Calculated properties

interfacial H in the Cu(111)/N-TaN(0001) coincidence interface (N-terminated TaN, WC structure type), interfacial solute density of one atom per 0.66 nm², 4:3 surface cells in coincidence at 30°, TaN side strained by -0.6% and -0.6% | RPBE (remark: not checked against measurements; an idealized interface, with no sites tried inside the TaN) | lowest segregation energy, referenced to an interstitial site in bulk Cu (negative values favour segregation) -0.58 eV
outward N diffusion at stepped Ru(10-15), N_sub → N_ads at 1.0 atoms nm⁻², minimum-energy sites, subsurface site taken within the first 2.15 Å | RPBE on rescaled rev-vdW-DF2 geometries (remark: the same calculation in rev-vdW-DF2 missed its lab check) | overall energy barrier without zero-point correction 0.00 eV
dissociation of adsorbed CH2N into HCN* and H* on Al-terminated Ni2Al3(10-11) | optB88-vdW//rev-vdW-DF2 (remark: not checked against measurements) | energy change of the surface reaction, each species adsorbed on its own 0.07 eV
sinoite (disilicon dinitride oxide), scandium incorporated on the silicon sublattice, charge 0, spin 1/2, about C1 symmetry, nucleus: O with 2 Si at 1.62 to 1.64 Å, 2.7 Å from the atom with the most spin | HSE06 hybrid DFT | p-orbital spin population in the atom's PAW sphere 0.025 electrons
MgO [Fm-3m], Li on Mg's site next to Na on Mg's site, in its lowest form at each charge | HSE06 hybrid DFT (remark: not checked against measurements) | relaxation volume ΔV_rel of the -1 charge state, Fermi energy at the valence band edge 6.3 Å3 | relaxation volume in charge state -1 with the Fermi level at the conduction band minimum -4.1 Å3
Si0.5Ge0.5(100)-(2×1) with one H per dimer atom, at an adsorbed HCl amount of 3.3 nm⁻², removal of one surface atom as SiCl3(g), 1.23 nm² supercell | RPBE//r2SCAN+rVV10 (remark: not checked against measurements; a rebuilt layer, which a real surface needn't reach; an upper bound; one random arrangement of the alloy) | E_removal (easiest site found, any ligands from the surface) 2.06 eV
tetragonal tungsten disilicide [I4/mmm], V_Si–N complex | RPBE on rescaled r2SCAN geometries (remark: not checked against measurements) | common logarithm of the vacancy content per matrix atom that puts half of the N in N–vacancy complexes at 100 °C -19.9 | common logarithm of the vacancy content per matrix atom that puts half of the N in N–vacancy complexes at 400 °C -11.1 | common logarithm of the vacancy content per matrix atom that puts half of the N in N–vacancy complexes at 800 °C -7.1
TaI5 adsorbed on Si-terminated TaSi2(10-12) precovered with 11.8 Si per nm², 1.53 nm² cell | optB88-vdW//rev-vdW-DF2 (remark: the same calculation in rev-vdW-DF2 missed its lab check on clean surfaces; an adsorbed state may be short-lived; the clean surface was searched harder than the layer) | ΔE_ads relative to the clean surface (positive = weaker adsorption) 0.54 eV
c-silicon, iron interstitial defect, net charge: +1, number of unpaired electrons: 3 | HSE06 (partly with r2SCAN force constants) + T-matrix (remark: not checked against measurements; leaves out scattering by the defect's spin or reorientation; rough, as its electronic state depends on the k-points) | first (lowest) phonon-scattering resonance frequency, from phase shifts, whether sharp or broad 2.6 THz
orthorhombic PtYGe2 [Immm], r2SCAN-optimized geometry with lattice parameters a < b < c | r2SCAN meta-GGA | a-axis ρ₀λ figure of merit in the constant-mean-free-path approximation 18.6 ×10⁻¹⁶ Ω m² | ρ₀λ product along b (constant mean free path approximation) 42.6 ×10⁻¹⁶ Ω m² | (ρ₀λ)_c, constant mean free path 23.9 ×10⁻¹⁶ Ω m² | resistivity-mean free path product ρλ in the constant-λ approximation (from the orientationally averaged conductivity) 25.2 ×10⁻¹⁶ Ω m²
wurtzite AlN [P63mc], O on N's site next to interstitial H, net spin 0 μB at charge +2 and 1 μB at charge +1, in a metastable form at charge +2 | DD-r2SCAN + one-dimensional multiphonon theory with HSE06 coupling (remark: one charge is never the lowest (negative U); the pair isn't bound at some charges; the carrier changes its orbital on the way; one vibration describes it poorly; from an extrapolated curve; near or past the s-wave limit, so it only shows fast capture; such values missed their lab check badly, and real capture can be far faster) | direct multiphonon-emission cross section for conduction-band electron capture at 300 K, q = +2 2e-13 cm²
gaseous VEtCl3, name: trichloro(ethyl)vanadium | binary-encounter-Bethe (BEB) theory on Hartree-Fock orbitals with an ωB97M-V threshold (remark: not checked against measurements; its ionization threshold is unsure) | Maxwell-averaged electron ionisation rate coefficient ⟨σv⟩ at Te = 2 eV 2.7e-16 m³/s | Maxwell-averaged electron ionisation rate coefficient ⟨σv⟩ at Te = 3 eV 2.6e-15 m³/s | Maxwell-averaged electron ionisation rate coefficient ⟨σv⟩ at Te = 5 eV 1.9e-14 m³/s
orthorhombic hafnium oxide [Pca2_1], magnesium incorporated on the hafnium sublattice next to a missing oxygen atom, charge +1, spin 1/2, on the O site with 3 Hf at a mean 2.10 Å, about C1 symmetry, nucleus: O with 2 Hf at 2.14 to 2.24 Å and 1 Mg at 2.24 Å, with the most spin | DD-PBE0 on HSE06 geometries (remark: this charge is never the stable one; the electron may be partly the host's own) | isotropic hyperfine parameter a for ¹⁷O -44.6 MHz | ¹⁷O anisotropic hfi parameter (A∥ − a)/2 -123 MHz | ¹⁷O quadrupole coupling constant -13.9 MHz | net spin within the atom's Voronoi cell 0.815 electrons
gas-phase Cp protonolysis CpTa(CO)4 + CH3OH → Ta(CH3O)(CO)4 + CpH | PBE0-D3(BJ)//ωB97X-D3(BJ) (remark: the same calculation in ωB97M-V missed its lab check on activation energies; the saddle lies below the separated products) | activation enthalpy ΔH‡ at 298 K for the singlet pathway from isolated reactants 105.3 kJ/mol
amorphous Ga2O3 (a-Ga2O3), Ga atom (bonded to 4 O; 3.36 Å from the defect) at an O vacancy (charge +2; the missing O was bonded to 4 Ga; nearest metals Ga at 2.1 Å, Ga at 2.2 Å, Ga at 2.3 Å, Ga at 2.5 Å and Ga at 3.4 Å) | HSE06 on r2SCAN geometries (remark: such values missed their lab check; a learned potential made the glass) | nuclear quadrupole coupling constant C_Q of ⁷¹Ga 13.1 MHz
gas-phase abstraction Ni(EtCp)2 + OH → Ni(cyclo[C(CH2CH2)CHCHCHCH])(EtCp) + H2O | PBE0-D3(BJ) on a saddle from the learned potential OrbMol-v2 (remark: not checked against measurements; DFT didn't confirm this saddle) | saddle-point electronic energy relative to the reactant asymptote on the doublet potential energy surface 27.2 kJ/mol
clean CoSi2(111) with the surface stacking sequence Si/Co/Si, Cl atom (bonded to W) of intact adsorbed WOCl4, areal coverage of 0.91 per square nanometer | r2SCAN ΔSCF on r2SCAN+rVV10 geometries (remark: its lab check passed, but had no case like this; partly dissociated, with a bond stretched by over 18%; at best metastable, as a reacted form is lower; a charge-transfer final state, so the main line may lie higher) | Cl 2p3/2 BE (vs. EF, one-point calibration to experiment) 198.03 eV
the reaction Ru(acac)2* → Ru(acac)* + acac* on Al-terminated RuAl(100) precovered with 7.4 Al per nm², 1.61 nm² cell, acac: acetylacetonate | rev-vdW-DF2 | transition-state Ru–C bond length for the bond being broken 2.99 Å | modulus of the imaginary harmonic frequency of the transition structure on a rigid slab 168 cm-1 | net Bader charge on the adsorbate in the activated complex -6.04 e | ZPE difference between transition state and initial state -0.03 eV
Mg_3 on ML 1T-PtSe2, no chemical reaction with the support | rev-vdW-DF2 (remark: the same calculation in r2SCAN+rVV10 missed its lab check; rests on an intact structure that is metastable against reacting with the surface) | energy of the heaped or upright form relative to the flat-lying form 0.19 eV
unmodified (001) face of monoclinic-phase WO3, etch step *W + *OH + HF(g) → *W-F + H2O(g) (HF turning OH into H2O; once the site has reacted with 1 HF), 1.08 nm² supercell | transition-state theory on ωB97M-V//r2SCAN+rVV10 (remark: not checked against measurements; the barrier may be largely the molecule's release from another site; the products lie above the transition state) | log10 of the rate coefficient in s⁻¹ for crossing the activation barrier from the adsorbed state, 25 °C 11.6 | log10 of the rate coefficient in s⁻¹ for crossing the activation barrier from the adsorbed state, 250 °C 11.8 | log10 of the rate coefficient in s⁻¹ for crossing the activation barrier from the adsorbed state, 600 °C 11.9
O vacancy with added 2 H near the interface of SiO2 on Si(001) (model 2), a-SiO2 side of interface 1, d = 0.2 Å | TASK (remark: one site in one model; one charge is only metastable; the same calculation in HSE06 missed its lab check) | defect level (+2/+1) above EV of silicon -0.63 eV | defect level (+2/0) above EV of silicon -1.50 eV | defect level (+1/0) above EV of silicon -2.36 eV
the reaction AlH(iPr-amd)* → AlH* + iPr-amd* on Al/Cu-terminated η2-CuAl(001) (axes b < c < a), iPr-amd: N,N'-diisopropylacetamidinate | RPBE//rev-vdW-DF2 (remark: this method puts whole depositions too far uphill) | energy change of the surface reaction, each species adsorbed on its own -0.37 eV
4H-SiC (P63mc) with Mg on 6.25% of the Si sites (3.0×10²¹ cm⁻³), periodic array of neutral dopants, site beside 4 C (quasi-cubic), at the undoped r2SCAN lattice, site symmetry 3m, no spin-orbit coupling | TASK on r2SCAN geometries (remark: not checked against measurements; another form is close in energy, and other methods may prefer it) | ΔE on doping of the lowest split CBM level (minority spin) -0.007 eV | minority-spin spectral weight of the lowest CBM sublevel 61 % | doping-induced energy shift of the second-lowest CBM sublevel, minority spin 0.381 eV | CBM spectral weight in the second lowest of its split levels (minority spin) 35 %
the first transition state in the aqueous cleavage of the B-O bond of B(OH)2-OSi(OH)3 (a cluster model of borosilicate glass) by water, 2 further explicit waters, in pure water, associative path; at this point: B-O forms | B3LYP-D4/C-PCM | length of the B–O bond to the leaving group 1.400 Å | absolute value of the imaginary frequency 209 cm-1 | bond-forming B–O distance 1.916 Å | angle θ between the incipient bond and the bond to the leaving group (LG) 102 °
monoclinic zirconia [P2_1/c], calcium incorporated on the zirconium sublattice next to silicon incorporated on the zirconium sublattice, charge -2, C1 symmetry, local vibrational mode: the highest of 3, mainly a stretch of O-Si | RPBE at r2SCAN's lattice (remark: its lab check passed, but had no case like this) | harmonic vibrational frequency 956 cm-1
the aqueous cleavage of the Si-O bond of Si(CH3)(OH)2-OSiH3 (a cluster model of a low-k organosilicate) by water, 1 further explicit water, in pure water, direct path with no adduct | DLPNO-CCSD(T)/CBS//B3LYP-D4 plus ωB97M-V/SMD solvation (remark: this method missed its lab check; the change with temperature is unreliable) | log10(k_Eyring/s⁻¹) per bond at 80 °C in pure water -8.8 | log10(k_Eyring/s⁻¹) per bond at 160 °C in pure water -6.3
amorphous In-Ga-Zn-O (In:Ga:Zn = 1:3:2), Ga atom (neighbours O at 1.82, 1.86 and 1.90 Å; H at 1.60 Å; nearest metal In at 2.97 Å; 1.6 Å from the defect) at an O vacancy holding one H (charge -1; as H on metal; the missing O was bonded to 2 In, 1 Ga and 1 Zn; nearest metals Ga at 2.1 Å, In at 2.2 Å, Zn at 2.2 Å, In at 2.4 Å and Zn at 3.2 Å) | r2SCAN meta-GGA (remark: not checked against measurements; a learned potential made the glass; it may ionize in a larger cell; metals trap two of the electrons, and in HSE06 such forms are almost never as stable as charge +1; without the cell's charged background, about 0.2 eV higher per unit of positive charge; with the core hole its sign may differ) | initial-state ΔBE(Ga 1s) vs. the Ga mean in the defect-free film 0.07 eV | initial-state ΔBE(Ga 1s) vs. the same atom without the defect -0.12 eV
α-gallium nitride, beryllium incorporated on the gallium sublattice next to a fluorine interstitial defect, charge 0, C1 symmetry, local vibrational mode: the 2nd highest of 5 | RPBE at r2SCAN's lattice (remark: may lie within the host's longitudinal optical band) | harmonic vibrational frequency 770 cm-1
amorphous In-Ga-Zn-O (In:Ga:Zn = 3:2:1), O atom (bonded to 4 In; 2.88 Å from the defect) at an O vacancy holding one H (charge -1; as H on metal; the missing O was bonded to 3 In; nearest metals In at 1.9 Å, In at 2.0 Å, In at 2.4 Å, In at 3.0 Å and Ga at 3.5 Å) | r2SCAN meta-GGA (remark: such values missed their lab check; a learned potential made the glass; metals trap two of the electrons, and in HSE06 such forms are almost never as stable as charge +1) | C_Q (e²qQ/h) of ¹⁷O -2.89 MHz | asymmetry ηQ of the quadrupole coupling tensor 0.66
amorphous In-Zn oxide (In:Zn = 2:1), nearest metal to an H on metal at an O vacancy holding one H (charge -1; with two electrons trapped on metals) | r2SCAN ΔSCF (remark: not checked against measurements; a learned potential made the glass; without the cell's charged background, about 0.2 eV higher per unit of positive charge; most sites may ionize in a larger cell; some sites aren't minima in HSE06; some sites include a lasting rearrangement of the glass; most sites are probably less stable than at charge +1) | ΔEB(Zn 2p) relative to the Zn average in the defect-free film (minimum of 8 Zn sites) 0.00 eV | Zn 2p chemical shift with respect to the average Zn 2p binding energy in the defect-free film, highest of 8 sites where that atom is zinc 0.40 eV
NH2 adsorbed on bare Ni(100), coverage 1.04 per nm², intact | r2SCAN+rVV10 | adsorbate net charge from Bader analysis -0.40 e | adsorption-induced work function change -0.40 eV | size of the Hirshfeld-partitioned spin moment on the adsorbed species 0.05 μ_B
polar orthorhombic (Pca21) HfO2 with N on 3.12% of the anion sites and compensating vacancies on 1.56% of the O sites, (111) thin film biaxially strained by -2%, Hf32O61N2 simulation cell | r2SCAN+rVV10 | average polar anion displacement relative to the fluorite structure 0.281 Å